Calculated properties

Formula, Symmetry, System, Method, Remark, Surface energy [J/m²]
Mn5FeGe3, P63/mcm, (11-20) surface, DFT (r2SCAN), -, 1.23
triclinic Li3HTeO5(11-1), P-1, -, DFT (r2SCAN), -, 0.56
trigonal Nb4V3Mn11(20-21), P-3m1, -, DFT (r2SCAN), -, 2.17
tetragonal Ag2Mn4GeTe3(203), P-4m2, -, r²SCAN+rVV10, -, 0.54
orthorhombic Be3Zn3P4(114), Pmm2, -, DFT-PBEsol, -, 0.65
cubic ScIr6SnB(311), F-43m, -, DFT (r2SCAN), -, 2.47
Ni3AlSi2, P6/mmm, "(30-31) surface, no spin", DFT (r2SCAN), -, 1.94
rhombohedral HgReCl6(2-1-16), R-3, -, r²SCAN+rVV10, -, 0.30
K3LiGe2Si2, Pnma, (101) surface, DFT (r2SCAN), may be polar, 0.34
cubic VW(210), Pm-3m, -, DFT (r2SCAN), -, 3.43
L10 iron palladium(201), P4/mmm, -, DFT (r2SCAN), -, 1.92
WMo2B2, Cmmm, (101) surface, DFT (r2SCAN), -, 2.91
hexagonal FeGa2Al6(11-20), P-62m, -, DFT (r2SCAN), -, 1.12
monoclinic Nb8Mn12Be3Al(201), P2/m, -, DFT (r2SCAN), -, 2.51
rhombohedral Tb2OI2(11-23), R-3m, -, r²SCAN+rVV10, -, 0.35
orthorhombic Mo2N3(001), Cmc2_1, -, DFT (r2SCAN), -, 0.60
tetragonal PZT 50/50(001), I4mm, -, DFT (r2SCAN), may be polar, 1.49
orthorhombic ordered GaSb0.5As0.5(100), Pna2_1, -, r²SCAN+rVV10, -, 0.66
tetragonal Sr4Ca4Ti3Ge5O24(110), I4_1/a, -, DFT (r2SCAN), -, 1.31
BiGaO3, Pnma, (100) surface, DFT (r2SCAN), -, 0.89
tetragonal Ir2MoO6(110), P4_2/mnm, -, DFT (r2SCAN), -, 1.34
orthorhombic VSBr(013), Pmmn, -, r²SCAN+rVV10, -, 0.19
rhombohedral niobium(III) oxide(0001), R-3c, -, DFT (r2SCAN), -, 0.84
hexagonal Y3BO3N2(21-30), P-6m2, -, DFT (r2SCAN), may be polar, 1.20
tetragonal Cd3Cr8GeS16(001), P-4m2, -, DFT (r2SCAN), -, 0.65
P3N5, P21/c, (100) surface, DFT-PBEsol, -, 0.89
tetragonal Ba4Mn2ScSbO10F(100), I4_1md, -, DFT (r2SCAN), -, 1.19
rhombohedral Na6WO6(2-1-13), R-3, -, DFT (r2SCAN), -, 0.76
InSe, R-3, (11-20) surface, r²SCAN+rVV10, may be polar, 0.40
B-phase vanadium dioxide(60-1), -, -, DFT (r2SCAN), -, 0.89
trigonal lead(IV) sulfide(11-21), P-3m1, -, r²SCAN+rVV10, -, 0.26
trigonal Th2AsON(01-11), P3m1, -, r²SCAN+rVV10, may be polar, 1.05